Simulation summary

optB88-vdW//rev-vdW-DF2 gives the reaction SiH2Cl2* → SiH2Cl* + Cl* on Si-terminated PtSi(011) (axes b < a < c) precovered with 5.1 F per nm² (1.58 nm² cell) (remark: the same calculation in rev-vdW-DF2 missed its lab check on clean surfaces' barriers; the surface itself rearranges; the layer rearranges into a higher form than its reference, and a lower one may exist) a reverse Ea relative to isolated adsorbed products of 1.05 eV. optB88-vdW//rev-vdW-DF2 gives the surface reaction CH2CHCH2* → CH2CHCH* + H* on nickel-terminated δ-Ni2Si(100) (axes b < a < c) precovered with 11.5 silicon atoms/nm² (supercell area of 1.05 nm²) (remark: the same calculation in rev-vdW-DF2 missed its lab check on clean surfaces' barriers; the surface itself rearranges; the layer rearranges into a higher form than its reference, and a lower one may exist; the barrier may be too high, as the path starts above the reactants' lowest state) a reverse Ea relative to isolated adsorbed products of 1.31 eV. r2SCAN+rVV10//rev-vdW-DF2 predicts that the reaction Al(CH3)3* → Al(CH3)2* + CH3* on Al-terminated RuAl(100) precovered with 1.9 PF3 per nm² (supercell area of 1.07 nm²) (remark: the same calculation in rev-vdW-DF2 missed its lab check on clean surfaces' barriers) has a reverse Ea relative to isolated adsorbed products of 0.36 eV, an ETS relative to the gas-phase reactant of -1.10 eV and a transition-state energy relative to that on the clean surface, both referenced to the gas phase of -0.52 eV. RPBE//rev-vdW-DF2 gives the transfer of one hydrogen atom from SiH4* to the surface, leaving SiH3*, on NiSi(111) (Ni/Si-terminated, 1.7 preadsorbed CH2CHCH2/nm²) (supercell area of 1.16 nm²) a reverse Ea relative to isolated adsorbed products of 1.38 eV and an ETS relative to the gas-phase reactant of 0.38 eV. RPBE//rev-vdW-DF2 predicts that adsorbed HCOOH splitting into adsorbed HCO and OH on Ir(111) predosed with 1.2 (EtCp) per nm² (supercell area of 1.61 nm²) has a reverse Ea relative to isolated adsorbed products of 0.27 eV. optB88-vdW//rev-vdW-DF2 predicts that the reaction SiH3Cl* → SiH3* + Cl* on Si-terminated tetragonal MoSi2(112) precovered with 4.0 N(CH3)2 per nm² (supercell area of 1.24 nm²) (remark: the same calculation in rev-vdW-DF2 missed its lab check on clean surfaces' barriers; an adsorbed state may be short-lived; the barrier may be too low, as DFT didn't follow the whole path) has a reverse Ea relative to isolated adsorbed products of 2.02 eV. optB88-vdW//rev-vdW-DF2 predicts that the reaction SiH4* → SiH3* + H* on Si-terminated Mo3Si(110) precovered with 17.7 F per nm² (1.35 nm² cell) (remark: the same calculation in rev-vdW-DF2 missed its lab check on clean surfaces' barriers; the surface itself rearranges; the layer rearranges into a higher form than its reference, and a lower one may exist; the barrier may be too high, as the path starts above the reactants' lowest state) has a reverse Ea relative to isolated adsorbed products of 0.64 eV. RPBE//rev-vdW-DF2 gives the reaction CH3OH* → CH3O* + H* on Ru(0001) precovered with 2.0 CH2CHCHCH2 per nm² (1.02 nm² cell) a reverse Ea relative to isolated adsorbed products of 1.19 eV. RPBE//rev-vdW-DF2 gives the surface reaction BH3* → BH2* + H* over Rh(211) in the presence of 1.7 adsorbed acac groups per nm² (1.78 nm² cell, acac: acetylacetonate) (remark: an adsorbed state may be short-lived) a reverse Ea relative to isolated adsorbed products of 0.53 eV. RPBE//rev-vdW-DF2 gives dissociation of adsorbed SiHI2 into SiI2* and H* on the Ru/Si-terminated (110) surface of CsCl-type RuSi at a F precoverage of 14.4 nm⁻² (supercell area of 0.97 nm²) (remark: the surface itself rearranges; the layer rearranges into a lower form than its reference; an adsorbed state may be short-lived; the layer has a lower arrangement that the search missed; the search may have missed a lower arrangement of the layer; may include a further rebuilding of the surface; the layer is metastable; only an estimate, as no saddle converged) a reverse Ea relative to isolated adsorbed products of 0.76 eV. RPBE//rev-vdW-DF2 gives the reaction SiH4* → SiH3* + H* on Si-terminated tetragonal WSi2(112) precovered with 4.0 N(CH3)2 per nm² (supercell area of 1.24 nm²) a reverse Ea relative to isolated adsorbed products of 1.49 eV and an ETS relative to the gas-phase reactant of 1.50 eV. RPBE//rev-vdW-DF2 gives the elementary step SiH2I2* → SiH2I* + I* on NbSi2(10-12) (Si termination) with CH3O pre-adsorbed at 7.8 per nm² (supercell area of 1.53 nm²) (remark: the surface itself rearranges; the layer rearranges into a higher form than its reference, and a lower one may exist; an adsorbed state may be short-lived; the saddle has no imaginary mode on a rigid slab) a reverse Ea relative to isolated adsorbed products of 2.68 eV. RPBE//rev-vdW-DF2 predicts that HCl* → Cl* + H* on RhAl(110) (Al/Rh-terminated) with 8.9 O/nm² preadsorbed (supercell area of 1.01 nm²) (remark: the surface itself rearranges; the saddle has no imaginary mode on a rigid slab; may include a further rebuilding of the surface) has a reverse Ea relative to isolated adsorbed products of 1.25 eV. RPBE//rev-vdW-DF2 predicts that Al(CH3)2Cl* → Al(CH3)2* + Cl* on Ni-precovered Al/Ni-terminated NiAl(110) (22.4 Ni/nm²) (supercell area of 0.94 nm²) (remark: an adsorbed state may be short-lived; the surface itself rearranges; the layer rearranges into a lower form than its reference; the layer rearranges into a higher form than its reference, and a lower one may exist) has a reverse Ea relative to isolated adsorbed products of 0.56 eV. rev-vdW-DF2 predicts that the reaction CuI* + H* → Cu* + HI* on Al-terminated θ-CuAl2(001) precovered with 19.2 H per nm² (1.46 nm² cell) (remark: this method missed its lab check on clean surfaces' barriers; the surface itself rearranges; the layer rearranges into a higher form than its reference, and a lower one may exist; the path's real top is probably higher; only an estimate, as no saddle converged) has a reverse Ea relative to isolated adsorbed products of 0.39 eV. r2SCAN+rVV10//rev-vdW-DF2 gives the elementary step N2O* → NO* + N* on EtCp-covered Mo(110) (2.3 EtCp nm⁻²) (supercell area of 1.75 nm²) (remark: the same calculation in rev-vdW-DF2 missed its lab check on clean surfaces' barriers) a reverse Ea relative to isolated adsorbed products of 2.41 eV and an ETS relative to the gas-phase reactant of -2.86 eV. RPBE//rev-vdW-DF2 gives the elementary step Si3H8* → SiH3SiH2SiH2* + H* on CoSi(100) (Co/Si termination) precovered with 1.9 ethylcyclopentadienyl (EtCp) per nm² (supercell area of 1.56 nm²) (remark: the barrier may be too low, as DFT didn't follow the whole path) a reverse Ea relative to isolated adsorbed products of 0.63 eV and an ETS relative to the gas-phase reactant of -1.14 eV. optB88-vdW//rev-vdW-DF2 gives the reaction NH* + O* → OH* + N* on Si-terminated CoSi2(111) precovered with 5.4 SiCl per nm² (1.12 nm² cell) (remark: the same calculation in rev-vdW-DF2 missed its lab check on clean surfaces' barriers; the surface itself rearranges; the products may have a lower form, or attract; only an estimate, as no saddle converged; the top lies below the separated reactants or products) a reverse Ea relative to isolated adsorbed products of -0.18 eV. rev-vdW-DF2 predicts that SiH3CH3* ⟶ SiH2CH3* + H* on a 5.1 nm⁻² F-precovered, Si-terminated IrSi(011) surface (b < a < c) (supercell area of 1.57 nm²) (remark: this method missed its lab check on clean surfaces' barriers) has a reverse Ea relative to isolated adsorbed products of 1.70 eV. r2SCAN+rVV10//rev-vdW-DF2 gives the reaction HI* → H* + I* on Si-terminated MnP-type RhSi(011) (axes b < a < c) precovered with 8.8 I per nm² (supercell area of 1.58 nm²) (remark: the same calculation in rev-vdW-DF2 missed its lab check on clean surfaces' barriers; the layer rearranges into a higher form than its reference, and a lower one may exist; the barrier may be too high, as the path starts above the reactants' lowest state; the barrier may be too low, as DFT didn't follow the whole path) a reverse Ea relative to isolated adsorbed products of 1.00 eV. optB88-vdW//rev-vdW-DF2 predicts that SiH2I2* → SiH2I* + I* on Cl-precovered, Si-terminated TaSi2(10-12) (9.2 Cl/nm²) (supercell area of 1.53 nm²) (remark: the same calculation in rev-vdW-DF2 missed its lab check on clean surfaces' barriers; the surface itself rearranges; the layer rearranges into a higher form than its reference, and a lower one may exist; the layer has a lower arrangement that the search missed; the barrier may be too high, as the path starts above the reactants' lowest state; counts from the reactant's rearranged layer; the top may be too high, as its layer is in a higher form than the reactant's; may include a further rebuilding of the surface; the layer is metastable; DFT didn't follow the whole path) has a reverse Ea relative to isolated adsorbed products of 1.54 eV. RPBE//rev-vdW-DF2 predicts that the reaction EtCpH* → (EtCp)* + H* on Si-terminated NiSi2(111) precovered with 13.0 Si per nm² (1.15 nm² cell, EtCpH: 1-ethylcyclopentadiene) (remark: the surface itself rearranges; the layer rearranges into a higher form than its reference, and a lower one may exist; the barrier may be too high, as the path starts above the reactants' lowest state) has a reverse Ea relative to isolated adsorbed products of 0.88 eV. RPBE//rev-vdW-DF2 predicts that Al(CH3)3* → Al(CH3)2* + CH3* on the (110) face of CoAl, Al/Co-terminated, with 3.3 CH2CHCH2 nm⁻² preadsorbed (supercell area of 0.91 nm²) (remark: only an estimate, as no saddle converged; DFT didn't follow the whole path) has a reverse Ea relative to isolated adsorbed products of 1.65 eV and an ETS relative to the gas-phase reactant of 1.29 eV.